[GGA-PBEsol] Hf3Fe6H8 (No. 88): ρ_calc = 10.20 g/cm^3, ΔE vs. competing phases = 149 meV atom⁻¹, DOS at the Fermi level = 0.57 per eV per atom
[r²SCAN+rVV10] Ga3S7 (No. 166): ρ_calc = 3.85 g/cm^3, ΔE vs. competing phases = 286 meV atom⁻¹, energy of cohesion = 3.39 eV/atom, DOS at the Fermi level = 0.24 per eV per atom
[r²SCAN] AgSbS2 (No. 14): ρ_calc = 5.20 g/cm^3, ΔE vs. competing phases = 21 meV atom⁻¹, energy of cohesion = 3.07 eV/atom; vs experiment: AgSbS2 (miargyrite, C2/c): density 5.25 g/cm³ (specific gravity of mineral)
[r²SCAN] InZrTaN4 (No. 62): ρ_calc = 7.84 g/cm^3, energy of cohesion = 5.97 eV/atom
[r²SCAN] W5AuBi (P3m1): ρ_calc = 16.66 g/cm^3, ΔE vs. competing phases = 50 meV atom⁻¹, energy of cohesion = 6.46 eV/atom, DOS at the Fermi level = 0.43 per eV per atom
[r²SCAN+rVV10] La3MoS6 (No. 26): ρ_calc = 5.21 g/cm^3, ΔE vs. competing phases = 49 meV atom⁻¹, energy of cohesion = 5.80 eV/atom
[r²SCAN] Ru34AlO2 (No. 166): ρ_calc = 11.96 g/cm^3, ΔE vs. competing phases = 21 meV atom⁻¹, energy of cohesion = 6.26 eV/atom, DOS at the Fermi level = 0.71 per eV per atom
[r²SCAN] B2 TiCo (Pm-3m): ρ_calc = 6.65 g/cm^3, ΔE vs. competing phases = -78 meV atom⁻¹, energy of cohesion = 5.11 eV/atom, DOS at the Fermi level = 0.58 per eV per atom
[r²SCAN] MgFeAg2 (No. 139): ρ_calc = 7.57 g/cm^3, ΔE vs. competing phases = 210 meV atom⁻¹, energy of cohesion = 2.94 eV/atom, DOS at the Fermi level = 0.42 per eV per atom
[r²SCAN] ScMg2Si2 (No. 127): ρ_calc = 2.63 g/cm^3, ΔE vs. competing phases = 121 meV atom⁻¹, energy of cohesion = 3.71 eV/atom, DOS at the Fermi level = 0.26 per eV per atom
[r²SCAN] Ag2Zn2SiO5 (No. 7): ρ_calc = 5.95 g/cm^3, ΔE vs. competing phases = 35 meV atom⁻¹, energy of cohesion = 4.35 eV/atom
[r²SCAN+rVV10] MgCd2As2 (P42/nmc): ρ_calc = 5.37 g/cm^3, ΔE vs. competing phases = 36 meV atom⁻¹, energy of cohesion = 2.45 eV/atom
[r²SCAN+U] LiV2F6 (No. 136): ρ_calc = 3.66 g/cm^3, ΔE vs. competing phases = -15 meV atom⁻¹, DOS at the Fermi level = 0.25 per eV per atom
[r²SCAN] TaCrRu2 (Fm-3m): ρ_calc = 12.26 g/cm^3, ΔE vs. competing phases = 61 meV atom⁻¹, energy of cohesion = 6.21 eV/atom, DOS at the Fermi level = 1.04 per eV per atom
[r²SCAN] anatase-type ZrO2 (I41/amd): ρ_calc = 4.75 g/cm^3, energy of cohesion = 7.48 eV/atom; vs experiment: ZrO2 (P21/c): cohesive energy 7.59 eV per atom (atomization enthalpy at 298 K, from measured heats, thermochemical cycle); ZrO2 (phase not stated): density 5.8 g/cm³ (ceramic, 298 K)
[r²SCAN] InTi3N5 (No. 6): ρ_calc = 4.32 g/cm^3, ΔE vs. competing phases = 77 meV atom⁻¹, energy of cohesion = 5.76 eV/atom, DOS at the Fermi level = 0.27 per eV per atom
[r²SCAN] Cs4NaPbNS3 (No. 2): ρ_calc = 4.05 g/cm^3, ΔE vs. competing phases = 58 meV atom⁻¹, energy of cohesion = 3.01 eV/atom
[r²SCAN] Fe6Ta4O19 (No. 162): ρ_calc = 5.31 g/cm^3, energy of cohesion = 6.12 eV/atom
[r²SCAN] LiBaSr2Sc2GaAs2O5 (I-4m2): ρ_calc = 5.02 g/cm^3, ΔE vs. competing phases = -13 meV atom⁻¹, energy of cohesion = 5.35 eV/atom
[r²SCAN+rVV10] MgAuInSe2 (No. 11): ρ_calc = 6.95 g/cm^3, ΔE vs. competing phases = 61 meV atom⁻¹, energy of cohesion = 3.53 eV/atom, DOS at the Fermi level = 0.09 per eV per atom
[r²SCAN] kappa-Ga2O3, spin polarization neglected: ρ_calc = 6.13 g/cm^3, energy of cohesion = 4.91 eV/atom; vs experiment: Ga2O3 (C2/m): cohesive energy 4.94 eV per atom (heats of formation); Ga2O3 (alpha, R-3c): density 6.44 g/cm³
[r²SCAN+U] CaTiP2O6 (P-1): ρ_calc = 3.15 g/cm^3, ΔE vs. competing phases = 94 meV atom⁻¹
[r²SCAN+rVV10] In3AsS6 (No. 1): ρ_calc = 4.62 g/cm^3, ΔE vs. competing phases = 28 meV atom⁻¹, energy of cohesion = 3.54 eV/atom
[r²SCAN+rVV10] SnWO3 (No. 174): ρ_calc = 8.08 g/cm^3, ΔE vs. competing phases = 66 meV atom⁻¹, energy of cohesion = 5.92 eV/atom
[r²SCAN] W2MoN5 (Cm): ρ_calc = 10.66 g/cm^3, energy of cohesion = 6.16 eV/atom, DOS at the Fermi level = 0.05 per eV per atom
[r²SCAN] FeAlB4 (No. 191): ρ_calc = 4.26 g/cm^3, ΔE vs. competing phases = 97 meV atom⁻¹, energy of cohesion = 5.57 eV/atom, DOS at the Fermi level = 0.13 per eV per atom
[r²SCAN+rVV10] Ag3ScZrTe5 (P-1): ρ_calc = 6.82 g/cm^3, ΔE vs. competing phases = 22 meV atom⁻¹, energy of cohesion = 3.91 eV/atom
[r²SCAN] Ru3Si (No. 62): ρ_calc = 10.36 g/cm^3, ΔE vs. competing phases = 160 meV atom⁻¹, energy of cohesion = 6.06 eV/atom, DOS at the Fermi level = 0.88 per eV per atom
[r²SCAN] Ni13Pt2 (P-1): ρ_calc = 10.90 g/cm^3, ΔE vs. competing phases = 91 meV atom⁻¹, energy of cohesion = 4.75 eV/atom, DOS at the Fermi level = 0.94 per eV per atom
[r²SCAN] Mn2Co4Ga (No. 71): ρ_calc = 8.55 g/cm^3, ΔE vs. competing phases = 9 meV atom⁻¹, energy of cohesion = 4.21 eV/atom, DOS at the Fermi level = 0.58 per eV per atom
[r²SCAN] WNiP (P-62m): ρ_calc = 12.45 g/cm^3, ΔE vs. competing phases = 52 meV atom⁻¹, energy of cohesion = 5.69 eV/atom, DOS at the Fermi level = 0.80 per eV per atom
[r²SCAN+rVV10] Y2PtSe4 (Pbam): ρ_calc = 6.95 g/cm^3, ΔE vs. competing phases = 43 meV atom⁻¹, energy of cohesion = 5.29 eV/atom